Computed values

According to r²SCAN+U, VZnSF5 (P-1) has an energy above hull (E_hull) of 133 meV atom⁻¹ and a mass density of 2.58 g/cm^3.

At the r²SCAN+rVV10 level, C20H38N2O8 (P-1) shows a nitrogen 2p occupation number per atom of 3.4 and a VBM-referenced center of mass of the occupied N 2p partial DOS of -4.66 eV.

According to DFT (r2SCAN), the Mg-Pd-Al compound Mg2Pd8Al (C2/m) has a volume-normalised absorption cross-section of a small spherical particle in water over 400–700 nm of 19 μm²/μm³ and a volume-normalised absorption cross-section of a small spherical particle in water over 700–1350 nm of 4.9 μm²/μm³.

According to DFT (r2SCAN), the Ba-Ni-Rh-Cu compound BaNiRhCu (R3m) has a CIELAB lightness of 79, an a* (CIELAB colour) of 0.00, a b* of 1 and a colour coordinate C* (CIELAB) of 1.

At the r²SCAN+rVV10 level, NbBrCl3 (C2/m) shows an elastic stiffness constant C46 of 0.8 GPa.

According to DFT (r2SCAN), the Sr-Mg-Au-Ga compound Sr2MgAu4Ga3 (P-4m2) has a width of the hyperbolic frequency range of 0.00 eV and a mean imaginary part of the interband dielectric function from 800 to 2500 nm of 35.

At the hybrid DFT (HSE06) level, the thallium chromium uranium sulfide Tl2CrU2S6 (C2/m) shows a theoretical E_gap of 0.5 eV.

According to DFT (r2SCAN), Ba2RhZrO6 (Fm-3m) has an interband ε_2 at 3 eV of 0.81 and an interband ε_2 at 5 eV of 7.7.

At the r²SCAN+U level, MoSrSiO5 (C2/c) shows a Pugh ratio (K/G) of 2.31, a v_l of 6.63 km s⁻¹, a sound velocity v_T (shear mode) of 3.47 km s⁻¹, an average acoustic velocity of 3.88 km s⁻¹, a Debye temp. of 494 K and a lower limit of lattice thermal conductivity of 1.4 W/(m·K).

At the r²SCAN+rVV10 level, Ag2InGaTe4 (I-4) shows an E_form of -0.3 eV/atom.

At the DFT (r2SCAN) level, the lanthanum rhodium boride LaRh2B2 (Fddd) shows an elastic stiffness constant C11 of 206 GPa, an elastic stiffness constant C12 of 135 GPa, an elastic stiffness constant C13 of 162 GPa, an elastic stiffness constant C22 of 290 GPa, an elastic stiffness constant C23 of 108 GPa and an elastic stiffness constant C33 of 240 GPa.

At the DFT (r2SCAN) level, the Zr-Ni-Sn compound Zr5NiSn3 (P63/mcm) shows a mean imaginary part of the interband dielectric function from 800 to 2500 nm of 28.

According to DFT (r2SCAN), the Y-Fe-Al compound YFe5Al (Pnma) has an yttrium 4d occupation number per atom of 2.4, an occupied Y 4d band center relative to the Fermi level of -2.36 eV, an iron 3d occupation number per atom of 6.8, an occupied Fe 3d band center relative to the Fermi level of -2.40 eV, an aluminum 3p occupation number per atom of 2.6 and an occupied Al 3p band center relative to the Fermi level of -2.97 eV.

According to DFT (r2SCAN), the terbium hafnium sulfide Tb2HfS5 (Pnma) (remark: 4f levels left out) has an energy above hull (E_hull) of 0.0 meV atom⁻¹, a mass density of 6.71 g/cm^3 and a formation energy per atom including spin-orbit coupling of -2.179 eV/atom.

According to r²SCAN+rVV10, antiperovskite InPr3N has a shear modulus G of 55.6 GPa, a Young's modulus of elasticity of 136 GPa, a Poisson's ratio σ of 0.22, a mass density of 7.07 g/cm^3, a K of 80.4 GPa and a universal anisotropy index (5G_V/G_R + K_V/K_R − 6) of 0.07.

At the DFT (r2SCAN) level, La2NiN (Cmcm) shows an E_form of -0.9 eV/atom.

At the r²SCAN shifted to the HSE06 gap level, VBaAsO6 (P312) shows an E_onset (direct absorption, α = 1/μm) of 3.57 eV, a theoretical absorption edge offset above E_g of 0.64 eV, an E_onset (direct absorption, α = 10/μm) of 3.78 eV, a direct-transition absorption coefficient α(589 nm) of 0.00 per μm and an ideal solar cell efficiency for a 0.5 μm thick absorber with direct absorption only of 1.2 %.

At the r²SCAN+rVV10 level, TaTlOBr2Cl2 (C2) shows an energy above hull (E_hull) of 7 meV atom⁻¹, an E_coh per atom of 4.40 eV/atom, a mass density of 5.82 g/cm^3 and a formation energy per atom including spin-orbit coupling of -1.637 eV/atom.

According to DFT (r2SCAN), MgHfTeO6 (P-31c) has a hafnium 5d occupation number per atom of 1.6, a VBM-referenced center of mass of the occupied Hf 5d partial DOS of -3.15 eV, a tellurium 5s occupation number per atom of 0.7, a VBM-referenced center of mass of the occupied Te 5s partial DOS of -9.01 eV, a tellurium 5p occupation number per atom of 1.2 and a VBM-referenced center of mass of the occupied Te 5p partial DOS of -5.21 eV.

According to DFT (r2SCAN), the Ti-V-W compound TiVW2 (Immm) has a titanium 3d occupation number per atom of 2.9, an occupied Ti 3d band center relative to the Fermi level of -1.66 eV, a vanadium 3d occupation number per atom of 3.9, an occupied V 3d band center relative to the Fermi level of -1.51 eV, a tungsten 5d occupation number per atom of 5.1 and an occupied W 5d band center relative to the Fermi level of -2.34 eV.

At the r²SCAN+rVV10 level, Na2CdSnSe4 (I-4) shows a hole eff. mass (ab plane) of 1.2 m_0 and an effective hole mass along the crystallographic c axis of 0.44 m_0.

According to DFT (r2SCAN), Ni6Ge2Sb (P-62m) has an interband ε_2 at 0.5 eV of 68, an interband ε_2 at 0.75 eV of 34, an interband ε_2 at 1 eV of 27, an interband ε_2 at 1.25 eV of 32, an interband ε_2 at 1.5 eV of 29 and an interband ε_2 at 2 eV of 16.

According to r²SCAN+rVV10, the lead scandium indium bromide PbScInBr6 (P312) has a Pugh ratio (K/G) of 4.28, a v_l of 2.36 km s⁻¹, a sound velocity v_T (shear mode) of 1.00 km s⁻¹, an average acoustic velocity of 1.13 km s⁻¹, a Debye temp. of 103 K and a lower limit of lattice thermal conductivity of 0.23 W/(m·K).

According to DFT (r2SCAN), Sr2InSn6 (Immm) has an interband ε_2 at 0.5 eV of 32, an interband ε_2 at 0.75 eV of 16, an interband ε_2 at 1 eV of 16, an interband ε_2 at 1.25 eV of 20, an interband ε_2 at 1.5 eV of 21 and an interband ε_2 at 2 eV of 25.

At the r²SCAN+U+rVV10 level, the scandium chromium iodide ScCrI6 (P-31m) shows an E_form of -1.0 eV/atom.

According to r²SCAN+rVV10 shifted to the HSE06 gap, the cesium lithium titanium selenide CsLiTiSe3 (Cmcm) has a long-wavelength limit of the optical refractive index n_∞ of 2.54, an electronic part of the relative permittivity (ε_el) of 6.45, a refractive index at 589 nm of 3.40, a long-wavelength refractive-index anisotropy of 0.275, an optical anisotropy Δn (589 nm) of 1.469 and an E_onset (direct absorption, α = 1/μm) of 2.02 eV.

According to DFT (r2SCAN), dinickel silicide (Ni2Si) (P-62m) has a product of resistivity and electron mean free path along the least favourable axis of 20.4 ×10⁻¹⁶ Ω m².

At the DFT (r2SCAN) level, Hf6Ge2B (P-62m) shows a magnitude of the B quadrupole coupling constant of 0.976 MHz and a highest-frequency B NQR line of 0.488 MHz.

At the DFT (r2SCAN) level, BaNiScS3 (Cmcm) shows an occupied S 3p band center relative to the Fermi level of -3.83 eV.

According to hybrid DFT (HSE06), CsPtWO6 (Imma) has a theoretical direct gap E_g^dir of 0.19 eV.

At the r²SCAN shifted to the HSE06 gap level, MgCuSi4O10 (P4/ncc) shows an E_onset (direct absorption, α = 1/μm) of 5.05 eV, a theoretical absorption edge offset above E_g of 0.57 eV, an E_onset (direct absorption, α = 10/μm) of 5.99 eV, a direct-transition absorption coefficient α(589 nm) of 0.00 per μm and an ideal solar cell efficiency for a 0.5 μm thick absorber with direct absorption only of 0.0 %.

According to r²SCAN+rVV10, the calcium mercury uranium bromide CaHgUBr6 (P-31c) has an electron eff. mass (ab plane) of 13 m_0 and an electron effective mass along [001] of 16 m_0.